Computed values

formula; system; functional; remark; result
a-InGaZnO (In:Ga:Zn = 1:4:1); "O atom (bonded to 2 In and 1 Ga; 2.57 Å from the defect) at an O vacancy (charge 0; the missing O was bonded to 1 In and 2 Ga; nearest metals In at 1.2 Å, Ga at 1.6 Å, Ga at 3.2 Å, Ga at 3.3 Å and Ga at 3.4 Å)"; LAK on r2SCAN geometries; "such values missed their lab check; a learned potential made the glass; includes a lasting rearrangement of the glass"; ¹⁷O QCC (C_Q) 4.95 MHz
amorphous In-Ga-Zn oxide (In:Ga:Zn = 1:2:1); "O atom (bonded to 1 In and 2 Ga; 3.47 Å from the defect) at an O vacancy holding two H (charge 0; as two H on metals; the missing O was bonded to 1 In, 1 Ga and 1 Zn; nearest metals Zn at 1.8 Å, Ga at 2.1 Å, In at 2.6 Å, Ga at 3.1 Å and Ga at 3.2 Å)"; r2SCAN; "such values missed their lab check; a learned potential made the glass"; "¹⁷O QCC (C_Q) 4.95 MHz; EFG tensor asymmetry 0.17"